Computed values

alpha-yttrium dicarbide, J ∥ [010] on (100), single crystal, Fuchs-Sondheimer-type diffuse surfaces with p = 0
functional: r2SCAN + a Boltzmann size-effect model
remark: not checked against measurements; its bulk resistivity comes from a calculation that missed its lab check
square-wire resistivity at 295 K (5 nm wide): 48.9 μΩ cm
square-wire resistivity at 295 K (10 nm wide): 32.5 μΩ cm
square-wire resistivity at 295 K (20 nm wide): 24.5 μΩ cm

InLuPd (space group P-62m, no. 189), J ∥ [0001] on (10-10), single crystal, Fuchs-Sondheimer-type diffuse surfaces with p = 0
functional: r2SCAN + a Boltzmann size-effect model
remark: not checked against measurements; its bulk resistivity comes from a calculation that missed its lab check; the phonons aren't converged
square-wire resistivity at 295 K (5 nm wide): 32.6 μΩ cm
square-wire resistivity at 295 K (10 nm wide): 28.8 μΩ cm
square-wire resistivity at 295 K (20 nm wide): 27.0 μΩ cm

CrB-type tantalum monoboride, J ∥ [001] on (110), single crystal, Fuchs-Sondheimer-type diffuse surfaces with p = 0
functional: r2SCAN + a Boltzmann size-effect model
remark: not checked against measurements; its bulk resistivity comes from a calculation that missed its lab check
square-wire resistivity at 295 K (5 nm wide): 33.7 μΩ cm
square-wire resistivity at 295 K (10 nm wide): 20.9 μΩ cm
square-wire resistivity at 295 K (20 nm wide): 14.2 μΩ cm

Ta3Be2 (space group P4/mbm), (100) top surface, current in that plane and perpendicular to [001], single crystal with fully diffuse surfaces
functional: r2SCAN + a Boltzmann size-effect model
remark: not checked against measurements; its bulk resistivity comes from a calculation that missed its lab check; the phonons aren't converged
square-wire resistivity at 295 K (5 nm wide): 65.0 μΩ cm
square-wire resistivity at 295 K (10 nm wide): 51.0 μΩ cm
square-wire resistivity at 295 K (20 nm wide): 44.3 μΩ cm

Heusler GaNi2Sc, single-crystalline, (001) top surface, in-plane current with I ⟂ [110], specularity parameter p = 0 at all surfaces
functional: r2SCAN + a Boltzmann size-effect model
remark: not checked against measurements; its bulk resistivity comes from a calculation that missed its lab check
square-wire resistivity at 295 K (5 nm wide): 41.8 μΩ cm
square-wire resistivity at 295 K (10 nm wide): 31.2 μΩ cm
square-wire resistivity at 295 K (20 nm wide): 26.1 μΩ cm

C40 niobium disilicide (space group P6_222, no. 180), J ∥ [0001] on (11-20), single crystal, Fuchs-Sondheimer-type diffuse surfaces with p = 0
functional: r2SCAN + a Boltzmann size-effect model
remark: not checked against measurements; its bulk resistivity comes from a calculation that missed its lab check
square-wire resistivity at 295 K (5 nm wide): 41.6 μΩ cm
square-wire resistivity at 295 K (10 nm wide): 30.7 μΩ cm
square-wire resistivity at 295 K (20 nm wide): 25.7 μΩ cm

Mg2Ni3Si (space group R-3m, no. 166), single-crystalline, (0001) top surface, in-plane current with I ⟂ [11-20], specularity parameter p = 0 at all surfaces
functional: r2SCAN + a Boltzmann size-effect model
remark: not checked against measurements; its bulk resistivity comes from a calculation that missed its lab check
square-wire resistivity at 295 K (5 nm wide): 95.5 μΩ cm
square-wire resistivity at 295 K (10 nm wide): 60.0 μΩ cm
square-wire resistivity at 295 K (20 nm wide): 41.4 μΩ cm

Au2Y (space group I4/mmm, no. 139), single-crystalline, (100) top surface, in-plane current with I ⟂ [010], specularity parameter p = 0 at all surfaces
functional: r2SCAN + a Boltzmann size-effect model
remark: not checked against measurements; its bulk resistivity comes from a calculation that missed its lab check
square-wire resistivity at 295 K (5 nm wide): 30.6 μΩ cm
square-wire resistivity at 295 K (10 nm wide): 20.2 μΩ cm
square-wire resistivity at 295 K (20 nm wide): 14.6 μΩ cm

C14 Ru2Sc, single-crystalline, (0001) top surface, in-plane current with I ⟂ [11-20], specularity parameter p = 0 at all surfaces
functional: r2SCAN + a Boltzmann size-effect model
remark: not checked against measurements; its bulk resistivity comes from a calculation that missed its lab check
square-wire resistivity at 295 K (5 nm wide): 101 μΩ cm
square-wire resistivity at 295 K (10 nm wide): 86.9 μΩ cm
square-wire resistivity at 295 K (20 nm wide): 80.3 μΩ cm

L12 Rh3Ta, monocrystalline, zero surface specularity, mean over crystallographic orientations
functional: r2SCAN+SOC + a Boltzmann size-effect model
remark: not checked against measurements; its bulk resistivity comes from a calculation that missed its lab check
square-wire resistivity at 295 K (5 nm wide): 28.7 μΩ cm
square-wire resistivity at 295 K (10 nm wide): 18.8 μΩ cm
square-wire resistivity at 295 K (20 nm wide): 13.6 μΩ cm
square-wire resistivity at 295 K (50 nm wide): 10.5 μΩ cm

Ru2Si2Y (space group I4/mmm, no. 139), single-crystalline, (101) top surface, in-plane current with I ⟂ [010], specularity parameter p = 0 at all surfaces
functional: r2SCAN + a Boltzmann size-effect model
remark: not checked against measurements; its bulk resistivity comes from a calculation that missed its lab check
square-wire resistivity at 295 K (5 nm wide): 29.6 μΩ cm
square-wire resistivity at 295 K (10 nm wide): 21.0 μΩ cm
square-wire resistivity at 295 K (20 nm wide): 16.5 μΩ cm

RhBe (space group Pm-3m), (111) top surface, current in that plane and perpendicular to [10-1], single crystal with fully diffuse surfaces
functional: r2SCAN + a Boltzmann size-effect model
remark: not checked against measurements; its bulk resistivity comes from a calculation that missed its lab check
square-wire resistivity at 295 K (5 nm wide): 16.8 μΩ cm
square-wire resistivity at 295 K (10 nm wide): 11.3 μΩ cm
square-wire resistivity at 295 K (20 nm wide): 8.56 μΩ cm

hexagonal HfPRu, monocrystalline, zero surface specularity, mean over crystallographic orientations
functional: RPBE + a Boltzmann size-effect model
remark: not checked against measurements; its bulk resistivity comes from a calculation that missed its lab check; the phonons aren't converged; the lattice has imaginary phonons at 295 K in one or more functionals; the mean free path is too short for Boltzmann transport to be reliable
square-wire resistivity at 295 K (5 nm wide): 559 μΩ cm
square-wire resistivity at 295 K (10 nm wide): 528 μΩ cm
square-wire resistivity at 295 K (20 nm wide): 513 μΩ cm
square-wire resistivity at 295 K (50 nm wide): 504 μΩ cm

B2 ReTi, single-crystalline, (001) top surface, in-plane current with I ⟂ [100], specularity parameter p = 0 at all surfaces
functional: r2SCAN + a Boltzmann size-effect model
remark: not checked against measurements; its bulk resistivity comes from a calculation that missed its lab check
square-wire resistivity at 295 K (5 nm wide): 19.3 μΩ cm
square-wire resistivity at 295 K (10 nm wide): 12.8 μΩ cm
square-wire resistivity at 295 K (20 nm wide): 9.53 μΩ cm

Pd3In (space group Pm-3m), (001) top surface, current along [100], single crystal with fully diffuse surfaces
functional: r2SCAN + a Boltzmann size-effect model
remark: not checked against measurements; its bulk resistivity comes from a calculation that missed its lab check
square-wire resistivity at 295 K (5 nm wide): 32.2 μΩ cm
square-wire resistivity at 295 K (10 nm wide): 21.4 μΩ cm
square-wire resistivity at 295 K (20 nm wide): 15.7 μΩ cm

fcc copper, monocrystalline, zero surface specularity, mean over crystallographic orientations
functional: r2SCAN + a Boltzmann size-effect model
remark: not checked against measurements
square-wire resistivity at 295 K (5 nm wide): 14.5 μΩ cm
square-wire resistivity at 295 K (10 nm wide): 8.12 μΩ cm
square-wire resistivity at 295 K (20 nm wide): 4.88 μΩ cm
square-wire resistivity at 295 K (50 nm wide): 2.89 μΩ cm

alpha-diplatinum silicide, J ∥ [1-11] on (110), single crystal, Fuchs-Sondheimer-type diffuse surfaces with p = 0
functional: r2SCAN + a Boltzmann size-effect model
remark: not checked against measurements; its bulk resistivity comes from a calculation that missed its lab check
square-wire resistivity at 295 K (5 nm wide): 31.0 μΩ cm
square-wire resistivity at 295 K (10 nm wide): 17.6 μΩ cm
square-wire resistivity at 295 K (20 nm wide): 10.8 μΩ cm

Au2Be (space group I4/mmm, no. 139), J ∥ [1-10] on (111), single crystal, Fuchs-Sondheimer-type diffuse surfaces with p = 0
functional: r2SCAN + a Boltzmann size-effect model
remark: not checked against measurements; its bulk resistivity comes from a calculation that missed its lab check
square-wire resistivity at 295 K (5 nm wide): 25.6 μΩ cm
square-wire resistivity at 295 K (10 nm wide): 16.5 μΩ cm
square-wire resistivity at 295 K (20 nm wide): 12.0 μΩ cm

Ru2B3 (space group P63/mmc), (11-20) top surface, current in that plane and perpendicular to [1-100], single crystal with fully diffuse surfaces
functional: r2SCAN + a Boltzmann size-effect model
remark: not checked against measurements; its bulk resistivity comes from a calculation that missed its lab check
square-wire resistivity at 295 K (5 nm wide): 21.1 μΩ cm
square-wire resistivity at 295 K (10 nm wide): 15.2 μΩ cm
square-wire resistivity at 295 K (20 nm wide): 11.9 μΩ cm

Ni2TaAl (space group Fm-3m), averaged over orientations, single crystal with fully diffuse surfaces
functional: RPBE + a Boltzmann size-effect model
remark: not checked against measurements; its bulk resistivity comes from a calculation that missed its lab check; the lattice has imaginary phonons at 295 K in one or more functionals
square-wire resistivity at 295 K (5 nm wide): 86.8 μΩ cm
square-wire resistivity at 295 K (10 nm wide): 73.8 μΩ cm
square-wire resistivity at 295 K (20 nm wide): 67.7 μΩ cm
square-wire resistivity at 295 K (50 nm wide): 64.2 μΩ cm

Cd3In (space group Pm-3m), averaged over orientations, single crystal with fully diffuse surfaces
functional: PBEsol + a Boltzmann size-effect model
remark: not checked against measurements; its bulk resistivity comes from a calculation that missed its lab check; the lattice has imaginary phonons at 295 K in one or more functionals
square-wire resistivity at 295 K (5 nm wide): 23.9 μΩ cm
square-wire resistivity at 295 K (10 nm wide): 15.8 μΩ cm
square-wire resistivity at 295 K (20 nm wide): 11.6 μΩ cm
square-wire resistivity at 295 K (50 nm wide): 9.26 μΩ cm

L11 CuPt (space group R-3m, no. 166), monocrystalline, zero surface specularity, mean over crystallographic orientations
functional: r2SCAN+SOC + a Boltzmann size-effect model
remark: not checked against measurements; its bulk resistivity comes from a calculation that missed its lab check
square-wire resistivity at 295 K (5 nm wide): 26.6 μΩ cm
square-wire resistivity at 295 K (10 nm wide): 15.5 μΩ cm
square-wire resistivity at 295 K (20 nm wide): 9.92 μΩ cm
square-wire resistivity at 295 K (50 nm wide): 6.54 μΩ cm

LaOs2Si2 (space group I4/mmm), averaged over orientations, single crystal with fully diffuse surfaces
functional: r2SCAN + a Boltzmann size-effect model
remark: not checked against measurements; its bulk resistivity comes from a calculation that missed its lab check
square-wire resistivity at 295 K (5 nm wide): 59.8 μΩ cm
square-wire resistivity at 295 K (10 nm wide): 40.3 μΩ cm
square-wire resistivity at 295 K (20 nm wide): 30.5 μΩ cm
square-wire resistivity at 295 K (50 nm wide): 25.0 μΩ cm

Al3Pt2 (space group P-3m1, no. 164), monocrystalline, zero surface specularity, mean over crystallographic orientations
functional: r2SCAN + a Boltzmann size-effect model
remark: not checked against measurements; its bulk resistivity comes from a calculation that missed its lab check
square-wire resistivity at 295 K (5 nm wide): 44.8 μΩ cm
square-wire resistivity at 295 K (10 nm wide): 25.8 μΩ cm
square-wire resistivity at 295 K (20 nm wide): 16.1 μΩ cm
square-wire resistivity at 295 K (50 nm wide): 10.1 μΩ cm